At the PET-MAD-S 1.6 (machine-learned potential) level, elpasolite ScLiK₂F₆ shows a volume of 13.4 Å³/atom.

At the OFR2 level, Ni₅Mo (space group Cmmm, no. 65) shows a calculated band gap of 0.00 eV.

At the HSE06 hybrid DFT level, ordered ZrS₁.₅Se₀.₅ (space group Pm, no. 6) shows a calculated band gap of 1.43 eV.

According to r2SCAN meta-GGA, YClBr₂ (space group C2/m, no. 12) (remark: doubtful) has an electron effective mass of 1.60 m_e.

According to SevenNet-l3i5 (machine-learned potential), ordered Cd₀.₅Mg₀.₅O (space group P4/mmm, no. 123) has a lowest optical phonon at the zone centre (negative if imaginary) of 129.2 cm⁻¹.

According to r2SCAN+rVV10, ReMo₂SSe₅ (space group Cm, no. 8) (ε_biax = -1.6% in the (001) plane) has a volume of 19.6 Å³/atom.

At the GW (G0W0@r2SCAN) level, In₂Bi₂S₅O (space group P1, no. 1) shows a calculated band gap of 1.97 eV.

At the MACE-MPA-0 (machine-learned potential) level, In₂Ba₂O₅ (space group P4/mmm, no. 123) shows a bulk modulus of 94 GPa.